First-principles data

Task: estimate the RPBE//rev-vdW-DF2 result for CF4 adsorbed on Cu(111) (remark: the same calculation in rev-vdW-DF2 missed its lab check).
Answer: adsorption energy (negative if bound) 0.08 eV and formation energy (against HF(g), CH4(g) and H2(g)) 3.05 eV

Task: estimate the rev-vdW-DF2 result for atomic H adsorbed on bare tetragonal W2N(001), of the β-Mo2N type (adsorbate loading of 0.68 per nm²) (remark: the same calculation in r2SCAN+rVV10 missed its lab check; the surface is metastable, as it has a lower form).
Answer: adsorption energy (negative if bound) -3.02 eV and adsorption energy (against half a free H2 molecule) -0.59 eV

Task: estimate the rev-vdW-DF2//r²SCAN+rVV10 result for MgCp2 adsorbed on Ge(100)-(2×1), with one Cl on each dimer atom (molecular adsorbate, areal density 0.78 nm⁻²) (remark: not checked against measurements; at best metastable, as a reacted form is lower in r2SCAN+rVV10).
Answer: adsorption energy (negative if bound) -0.44 eV

Q: What does CCSD(T)-corrected RPA+rSE//r²SCAN+rVV10 give for SiH₄ on the (0001) surface of low quartz, α-SiO₂, with 9.7 F per nm² (molecular adsorbate, areal density 0.70 nm⁻²) (remark: not checked against measurements)?
A: The adsorption energy (negative if bound) is -0.14 eV.